Crystal, Space group, System, Theory, Remark, "Single-atom (Einstein) wavenumber (stiffest axis, with all other atoms held) [cm-1]", "Single-atom (Einstein) wavenumber (middle axis, with all other atoms held) [cm-1]", "Single-atom (Einstein) wavenumber (softest axis, with all other atoms held) [cm-1]"
quartz (SiO2), P3221, "oxygen self-interstitial adjacent to a substitutional carbon impurity at the silicon site, charge 0, C1 symmetry, atom: the defect's O, with 1 C and 1 O as neighbours", r²SCAN, -, 807, 721, 380
4H-SiC, P63mc, "carbon-on-silicon antisite defect adjacent to a carbon-on-silicon antisite defect, 4H polytype, charge +2, C1 symmetry, atom: the defect's C with the longer distance to its nearest C, with 3 C as neighbours", r²SCAN, the structure may be metastable in r2SCAN; the structure changed as it relaxed; further local modes may be missing, 833, 826, 658